Computed values

Task: estimate the r²SCAN+SOC result for AgIn2LaPt2 (Cccm, orthorhombic).
Answer: ΔE_f -0.57 eV per atom

Task: estimate the SCAN result for Al4As3GaSb2 (R3m, rhombohedral) (remark: doubtful: the gap is so narrow that the bands may be crossed or inverted).
Answer: calculated lowest direct bandgap 0.143 eV

Task: estimate the DFT (r2SCAN) result for Cu6NbTi (P4/mmm, tetragonal).
Answer: mean density of states in a window of roughly ±0.2 eV centred on E_F 0.520 states/eV per atom

Q: What does MACE-MPA-0 (machine-learned potential) give for SSe2Te3Zn6 (Pm, monoclinic)?
A: The volume is 26.0 A^3/atom.